Crystal & Space group & System & Method & Remark & Result \\
\hline
TiSi$_{2}$ (Strukturbericht C54), (101) twin boundary, B on Si site & - & most stable site, one solute atom per 0.80 nm², with a the shortest axis and c the longest & r2SCAN & - & distance between the boron solute and its closest silicon neighbor 2.32 Å; distance between the boron solute and its closest titanium neighbor 2.41 Å; Bader charge on the B solute atom -0.98 e; atomic volume of the B solute (Voronoi) 12.4 Å³ \\
a-In–Ga–Zn–O with cation ratio In:Ga:Zn = 1:2:1 & - & Zn atom (neighbours O at 2.06, 2.10, 2.12 and 2.41 Å; H at 1.55 Å; nearest metal In at 2.88 Å; 1.55 Å from the defect) at interstitial H (charge -1; as H on metal; nearest metals Zn at 1.5 Å, Ga at 2.1 Å, In at 3.3 Å, Zn at 3.4 Å and Ga at 3.5 Å) & LAK on r²SCAN geometries & such values missed their lab check; a learned potential made the glass; usually not the lowest form at this charge; includes a lasting rearrangement of the glass & ⁶⁷Zn NMR quadrupolar coupling parameter C_Q -30.7 MHz; quadrupolar asymmetry parameter η$_{Q}$ 0.33 \\
the gas-phase ion-pair formation e⁻ + W(CO)4(NCMe) → W(CO)4⁻ + MeCN⁺ + e⁻ & - & NCMe: acetonitrile & r²SCAN-D4//ωB97X-D3(BJ) & not checked against measurements & thermochemical threshold E$_{th}$(0 K) 11.23 eV \\
clean Ru(0001) & - & Br atom (bonded to 3 Ru of the surface; one of 2 alike) of reacted Br2 (split into 2 × Br (on Ru)), at a coverage of 0.99/nm² & r²SCAN+rVV10 & other products may be lower & minimum Br–Ru bond distance to the substrate 2.59 Å; d$_{max}$(Br–Ru_surf) 2.60 Å; height relative to the topmost heavy atom of the surface before adsorption 2.1 Å \\
the asymmetric 27.8° grain boundary (2 -8 7)/(-10 4 1) (Σ13) in fcc Ir & - & - & PBEsol + Landauer transport & the same calculation in r2SCAN missed its lab check & area-specific resistance 0.539 fΩ m²; average probability that an electron coming from the (2 $\bar{8}$ 7) grain is reflected 51.8 %; average probability that an electron coming from the ($\bar{1}$0 4 1) grain is reflected 52.8 %; area-normalized Landauer conductance 0.9699 ×10¹⁵ S/m² \\
hydroxylated monoclinic HfO2(-111), with 2.3 terminal OH and 2.3 bridging OH per nm² & - & C atom (bonded to 2 H and 2 C; C-C 1.52 to 1.53 Å) of intact adsorbed BuPO3H2, coverage 0.76 per nm² & r²SCAN+rVV10 & at best metastable, as a reacted form is lower & shortest C–H bond 1.09 Å; longest C–H bond length 1.10 Å; height relative to the topmost heavy atom of the surface before adsorption 2.2 Å \\
α-quartz SiO$_{2}$(0001) with a silanol number of 9.7 OH/nm² (all geminal) & - & etch step (*O)2SiCl2 + HF(g) → (*O)SiCl2F + *OH (HF breaking the Si-O back bond), A$_{cell}$ = 1.44 nm² & RPBE//r²SCAN+rVV10 & r2SCAN+rVV10 missed its lab check on barriers & intrinsic activation barrier (referenced to the adsorbed reactants) 1.65 eV; transition state energy E$_{TS}$ referenced to the free reactants 1.50 eV; reverse activation barrier 1.15 eV \\
gas-phase dissociative ionization e⁻ + TeHEt → TeH + C2H5⁺ + 2 e⁻ & - & - & r²SCAN-D4//ωB97X-D3(BJ) & not checked against measurements & thermochemical threshold E$_{th}$(0 K) 10.22 eV \\
polar orthorhombic (Pca21) Hf0.5Zr0.5O2 with Sc on 6.25% of the cation sites and compensating vacancies on 1.56% of the O sites & - & (111) film at +1% biaxial strain, one quasi-random Hf15Zr15Sc2O63 cell, single domain, axis 1 the long one and 3 along the polarization as counted from fluorite & PBEsol & not checked against measurements & piezoelectric stress coefficient e$_{33}$ -1.11 C m⁻²; piezoelectric stress coefficient e$_{31}$ -1.59 C m⁻²; piezoelectric stress coefficient e$_{32}$ -1.49 C m⁻²; piezoelectric stress coefficient e$_{15}$ -0.25 C m⁻²; piezoelectric stress coefficient e$_{24}$ 0.73 C m⁻² \\
amorphous In-Ga-O with In:Ga = 1:1 & - & Ga atom (bonded to 4 O; to 5 O without the defect; 3.46 Å from the defect) at an O vacancy (charge 0; the missing O was bonded to 2 In and 1 Ga; nearest metals Ga at 1.5 Å, In at 1.7 Å, In at 2.7 Å, Ga at 3.1 Å and Ga at 3.2 Å) & r2SCAN & such values missed their lab check; a learned potential made the glass & ⁷¹Ga C_Q -16.5 MHz; quadrupolar asymmetry parameter η$_{Q}$ 0.47 \\
amorphous Al2O3 with 7.2 OH per nm² & - & reaction C6H13S* + H* → HexSH at a full inhibitor layer of hexanethiol (bound by HexSH + OH* → C6H13S* + H2O; 4.5 per nm²), 1.11 nm² cell & transition-state theory on ωB97M-V//r²SCAN+rVV10 & r2SCAN+rVV10 missed its lab check on layers' densities and losses; one patch of a glass that a learned potential made; the slab has a lower form & log10 of the net rate per site in s⁻¹ at 150 °C, ignoring competing reactions -1.1; log10 of the net rate per site in s⁻¹ at 250 °C, ignoring competing reactions 2.8; log10 of the net rate per site in s⁻¹ at 350 °C, ignoring competing reactions 4.7; log10 of the net rate per site in s⁻¹ at 450 °C, ignoring competing reactions 6.0 \\
AlPt & P2$_{1}$3, No. 198 & free-standing (111) slab, 1.13 nm thick,, 16 atomic planes, top and bottom surfaces differ, upper one terminated by Pt and cut 0.87 Å above the nearest underlying Al plane & RPBE on rescaled r²SCAN geometries & - & N(E$_{F}$) 0.291 states/(eV atom) \\